Calculated properties

Ba3S2Se (P-3m1) was studied in r²SCAN, where its density equals 4.485 g/cm³, its mean distance to the nearest neighbour equals 3.236 Å, its lattice constant a equals 4.592 Å, its lattice constant c equals 11.26 Å and its mean distance from the Ba site to its 6 nearest neighbours equals 3.248 Å. Ti2TaAl5 intermetallic (Pmm2) was studied in r²SCAN, where its density equals 5.372 g/cm³, its mean distance to the nearest neighbour equals 2.745 Å, its lattice constant a equals 3.900 Å, its lattice constant b equals 4.025 Å, its lattice constant c equals 8.105 Å and its mean distance from the Ta site to its 12 nearest neighbours equals 2.831 Å. Within r²SCAN, Cr2Ni3Pt3 intermetallic (Fmmm) is found to have a density of 13.71 g/cm³, a mean distance to the nearest neighbour of 2.634 Å, a lattice constant a of 7.342 Å, a lattice constant b of 7.554 Å, a lattice constant c of 7.558 Å and a mean distance from Pt to its 12 nearest neighbours of 2.646 Å. Within r²SCAN, TaWV2P4 (Fmm2) is found to have a density of 8.630 g/cm³, a mean distance to the nearest neighbour of 2.415 Å, a lattice constant a of 6.376 Å, a lattice constant b of 6.420 Å, a lattice constant c of 11.10 Å and a mean distance from the V site to its 6 nearest neighbours of 2.411 Å. Within HSE, KAgZn3SO3 (Cm) is found to have a density of 4.683 g/cm³, a mean distance to the nearest neighbour of 2.102 Å, a lattice constant a of 11.68 Å, a lattice constant b of 3.507 Å, a lattice constant c of 9.161 Å and a β of the conventional cell of 126.9 °. Within r²SCAN, the scandium copper phosphide Sc6CuP2 (P-62m) is found to have a density of 3.795 g/cm³, a mean distance to the nearest neighbour of 2.753 Å, a lattice constant a of 7.216 Å, a lattice constant c of 3.835 Å and a mean distance from the Cu site to its 9 nearest neighbours of 2.763 Å. Within r²SCAN, the barium zinc magnesium telluride BaZnMgTe3 (Cmcm) is found to have a density of 5.396 g/cm³, a mean distance to the nearest neighbour of 2.906 Å, a lattice constant a of 4.500 Å, a lattice constant b of 15.21 Å, a lattice constant c of 10.96 Å and a mean distance from the Zn site to its 6 nearest neighbours of 3.020 Å. NbTiAl10 (P312) was studied in r²SCAN, where its density equals 3.554 g/cm³, its mean distance to the nearest neighbour equals 2.785 Å, its lattice constant a equals 4.969 Å, its lattice constant c equals 8.972 Å and its mean distance from the Ti site to its 12 nearest neighbours equals 2.825 Å. VH4O2Br2 (C2/m) was studied in GGA-PBEsol (remark: not the ground state), where its density equals 3.021 g/cm³, its mean distance to the nearest neighbour equals 1.399 Å, its lattice constant a equals 8.823 Å, its lattice constant b equals 8.706 Å, its lattice constant c equals 3.792 Å and its β of the conventional cell equals 111.3 °. the cesium potassium niobium oxide Cs2KNb3O9 (P3m1) was studied in r²SCAN, where its density equals 5.553 g/cm³, its mean distance to the nearest neighbour equals 2.065 Å, its lattice constant a equals 5.887 Å, its lattice constant c equals 7.248 Å, its mean distance from K to its 12 nearest neighbours equals 2.933 Å and its mean distance from Cs to its 12 nearest neighbours equals 2.964 Å. Within GGA-PBEsol, RbICl (Cm) is found to have a density of 3.180 g/cm³, a mean distance to the nearest neighbour of 2.965 Å, a lattice constant a of 23.50 Å, a lattice constant b of 4.692 Å, a lattice constant c of 4.699 Å and a β of the conventional cell of 92.36 °. SbTaO4 (Cmc21) was studied in r²SCAN, where its density equals 7.339 g/cm³, its mean distance to the nearest neighbour equals 1.955 Å, its lattice constant a equals 3.924 Å, its lattice constant b equals 14.71 Å, its lattice constant c equals 5.750 Å and its mean distance from the Sb site to its 6 nearest neighbours equals 2.416 Å. In experiments on SbTaO4 (stibiotantalite, Pna21), the density is 7.46 g/cm³. Within r²SCAN, ordered KCd0.5Hg0.5Sb (P-6m2) is found to have a density of 5.071 g/cm³, a mean distance to the nearest neighbour of 3.122 Å, a lattice constant a of 4.835 Å, a lattice constant c of 10.26 Å and a mean distance from the K site to its 12 nearest neighbours of 3.792 Å. Within HSE, NaLi3Be2TeS3 (Cm) is found to have a density of 2.572 g/cm³, a mean distance to the nearest neighbour of 2.321 Å, a lattice constant a of 12.05 Å, a lattice constant b of 5.509 Å, a lattice constant c of 6.326 Å and a β of the conventional cell of 118.6 °. In4B2As3Sb3 (P3m1) was studied in r²SCAN, where its density equals 5.549 g/cm³, its mean distance to the nearest neighbour equals 2.479 Å, its lattice constant a equals 4.202 Å, its lattice constant c equals 20.96 Å and its mean distance from the B site to its 4 nearest neighbours equals 2.405 Å. the titanium palladium oxide TiPd2O6 (P-31m) was studied in r²SCAN, where its density equals 6.364 g/cm³, its mean distance to the nearest neighbour equals 1.981 Å, its lattice constant a equals 5.025 Å, its lattice constant c equals 4.256 Å and its mean distance from the Ti site to its 6 nearest neighbours equals 1.979 Å.